DFT results

According to HSE06, the ZrTa3Al2C2 (11-20) surface (space group No. 156) (t_film = 4.7 Å) (remark: doubtful: it includes the strain energy of another functional's geometry) has a surface energy σ of 2.73 J/m².
According to PBEsol, Ag2CuAlTe4 (space group C2) has a mass density of 5.977 g/cm3, a mean nearest-neighbour (NN) spacing of 2.583 angstrom and an average distance from Cu to its 4 nearest neighbors of 2.524 angstrom.
According to PBEsol, the KZnSb (11-20) surface (space group No. 187) (t_film = 4.5 Å) has a surface energy σ of 0.47 J/m².
At the PBEsol level, V_Ga× in Sr4Zn3Ga (space group No. 25) (32-atom host supercell, chemical potentials taken from the elemental phases) shows a formation energy of 1.21 eV.
At the HSE06 level, Rb2CrH5 (space group P4/mmm) (remark: not the ground state) shows a cell length a of 6.293 angstrom and a lattice parameter c of 3.675 angstrom.
At the r2SCAN level, Al_Hg in MgCd2HgTe4 (space group No. 121) (1 of 4 replaced) (remark: doubtful) shows a substitution energy E_sub of 0.21 eV.
At the HSE06 level, Ga_In in ZnInNO (space group No. 26) (1 of 8 replaced) shows a calculated largest Eg near the Fermi energy of 1.175 eV and a calculated occupied-unoccupied gap of 1.175 eV.
At the HSE06 level, the AuNi3Sn3 (010) surface (space group No. 8) (t_film = 6.0 Å) (remark: doubtful: it includes the strain energy of another functional's geometry) shows a surface energy σ of 1.19 J/m².
According to PBEsol+DMFT, C_i× in ScTaFe4 (space group No. 216) (supercell of 24 atoms) has a largest local d moment surviving at long times in the paramagnet of 1.104 Bohr magnetons and a largest instantaneous d-shell moment m_inst of 2.084 Bohr magnetons.
At the r2SCAN level, Ir4Cu3Pd (space group No. 21) shows a formation energy of 0.13 eV/atom.
According to r2SCAN, V_As× (site 1 of 3) in Ga5AlP3As3 (space group No. 156) (supercell of 36 atoms) (remark: doubtful) has a net spin magnetization integrated over the cell of 1 Bohr magnetons.
According to r2SCAN, the (110) surface of Hf2PdAu3 (space group P4mm) (9.9 Å film) has a surface energy σ of 1.48 J/m².
At the PBEsol level, the Co2PdNi (100) surface (space group No. 119) (t_film = 3.6 Å) shows a WF of 4.93 eV.
At the MACE-MPA-0 (machine-learned potential) level, the (11-20) surface of HfZrCS (space group R3m) (10.1 Å film) shows a surface energy σ of 1.96 J/m².
At the MACE-MPA-0+D3(BJ) (machine-learned potential) level, a neutral Br vacancy (site 2 of 2) in Ga2PbBr6 (space group R3) (36-atom cell, from the pure elements) shows a formation energy of 2.48 eV.
According to optB88-vdW, TaMoN (space group No. 8) has an electronic DOS in a window of about ±0.2 eV centered on the Fermi energy of 0.609 states/eV per atom and a mean magnitude of the group velocity on the Fermi surface of 3.679 10⁵ m/s.